ScIn$_5$Sb$_2$Te$_4$ [P1]
functional: SevenNet-l3i5 (machine-learned potential)
polycrystalline transverse sound velocity: 1.503 km/s
Debye temperature from elastic wave velocities: 161.4 K